DFT results

orthorhombic Rh-Pt compound RhPt3 [Pmmm]; PBEsol+DMFT; long-time d-shell moment in the paramagnet (maximum over sites) 0.267 μB; maximum instantaneous local moment of a d shell 1.310 μB; quasiparticle mass enhancement 1.110
tetragonal Ir-Pt compound Ir5Pt3 [P4/mmm], at a pressure of 5 GPa; r2SCAN (remark: without LO-TO splitting); ω_max(Γ) 204 cm⁻¹
orthorhombic Cu4K4S3Se [Imm2], (010)-plane biaxial strain: +2.4%; r2SCAN; lowest optical phonon frequency at Γ (imaginary shown as negative) 59.41 cm⁻¹
SrGeP2O8 [C2/m], +1% uniaxial strain along [010]; MACE-MPA-0+D3(BJ) (machine-learned potential); strain energy 0.802 meV/atom; axial stress under uniaxial loading (tensile positive) 2.067 GPa
monoclinic AlGaNP [Cc]; LDA; calculated Eg 1.6 eV
trigonal BrI2Rb3 [P-3m1]; N12 (remark: without LO-TO splitting); ω_max(Γ) 89 cm⁻¹
Al4SbBi3 [P-43m]; HSE06; calculated Eg 0.7 eV
CaPtGeSi2 [I4mm], on the lattice of CaNiGeSi2; r2SCAN; ⟨dNN⟩ 2.492 Å; average Pt-site bond length (5 nearest neighbors) 2.348 Å
trigonal SSe2Sn2Zn [P3m1]; TM (remark: doubtful: it includes the strain energy of another functional's geometry); ΔEf -0.4 eV/atom
tetragonal Mn-Pt-Ag compound MnPtAg [I4mm]; PBEsol; net magnetization 1.4 Bohr magnetons per atom
tetragonal Mg-Pt-Pd compound MgPtPd2 [P4/mmm], under biaxial strain of +2% in the (001) plane, other dimensions fixed; LDA; electronic density of states near the Fermi level (within about 0.2 eV) 1.003 states/eV per atom; avg. Fermi velocity vF 3.670 10⁵ m/s; strain energy 13.05 meV/atom; average in-plane stress (σxx + σyy)/2 (tensile > 0) 6.813 GPa
Sr2Ni4Si3Ge [Amm2]; HSE03; calculated Eg 0.0 eV
cubic Mn-Rh-In compound Mn2RhIn [F-43m]; mBEEF (remark: not the ground state); electronic density of states near the Fermi level (within about 0.2 eV) 0.359 states/eV per atom; avg. Fermi velocity vF 5.984 10⁵ m/s; electron spin polarization in an energy window around EF 21.30 %; largest atomic spin magnetic moment 3.998 μB
tetragonal CaNiAlSi2 (calcium nickel aluminum silicide) [I-4m2]; r2SCAN; electronic density of states near the Fermi level (within about 0.2 eV) 0.236 states/eV per atom
trigonal CdHgBe2Te4 (cadmium mercury beryllium telluride) [P3m1]; PET-OMat-S (machine-learned potential); atomic volume 29 Å³/atom
cubic MgMoO6RaSr [F-43m]; r2SCAN (remark: doubtful: two programs disagree under PBEsol); static dielectric constant ε0 30
Rb2NaInCl4 [P2/m]; PBEsol; Γ-point frequency of the computational cell's topmost phonon branch 164.0 cm⁻¹
tetragonal HfW2VC4 (hafnium tungsten vanadium carbide) [P4/mmm]; r2SCAN+SOC; electronic density of states near the Fermi level (within about 0.2 eV) 0.442 states/eV per atom
trigonal Ba3OTe2 [P-3m1]; MACE-MPA-0 (machine-learned potential) (remark: without LO-TO splitting); ω_max(Γ) 270 cm⁻¹
trigonal ZnCd3Te4 (zinc cadmium telluride) [P3m1]; LDA; lowest optical phonon frequency at Γ (imaginary shown as negative) 23.21 cm⁻¹
orthorhombic Ag-Al compound Ag2Al [Cmc2_1]; MACE-MPA-0 (machine-learned potential); ΔEf 0.0 eV/atom
SrZn2Bi2 [P-3m1]; PET-MAD-S 1.6 (machine-learned potential); c44 5.27 GPa; Hill-averaged Poisson ratio 0.350; longitudinal sound velocity vl (polycrystalline) 2.770 km/s; polycrystalline transverse sound velocity 1.330 km/s; Debye temperature from elastic constants 144.3 K
MgHgIn2F10 [P-1]; SevenNet-0 (machine-learned potential); atomic volume 15 Å³/atom
AuGeSb [P3m1]; PET-OMat-S (machine-learned potential) (remark: doubtful: it relaxed to a cell whose proportions differ from the given one's by over 8%); atomic volume 23 Å³/atom
hexagonal Ni3InSi2 (nickel indium silicide) [P6/mmm]; LDA; ΔEf -0.4 eV/atom
In2GaAs3 [I-4m2]; PET-OMat-S (machine-learned potential); mean κ_lat (T = 300 K) 13.34 W m-1 K-1; κph(300 K) perpendicular to the c axis 14.42 W m-1 K-1; κL along the c axis at room temperature 11.19 W m-1 K-1; average lattice thermal conductivity of the isotopically pure crystal at room temperature 13.38 W m-1 K-1
tetragonal Mn-Au compound MnAu4 [I4/m]; BEEF-vdW; atomic volume 18 Å³/atom
A15 IrV3; r2SCAN+SOC; electronic density of states near the Fermi level (within about 0.2 eV) 0.526 states/eV per atom
cubic Nb-Rh-Pb compound NbRhPb [F-43m]; RS-DDH; calculated Eg 1.0 eV
tetragonal CdMg3O4 (cadmium magnesium oxide) [P-4m2]; MACE-MPA-0 (machine-learned potential) (remark: without LO-TO splitting); ω_max(Γ) 579 cm⁻¹
scheelite-type LuVO4 [I41/a]; PBEsol+U; calculated minimum vertical band gap 2.976 eV [measured: LuVO4 (I41/amd): band gap = 3.8 eV (single crystal)]
hexagonal RbScO2 (rubidium scandium oxide) [P6_3/mmc], +2% [1-100] uniaxial strain, lateral dimensions fixed; HSE06; calculated Eg 5.0 eV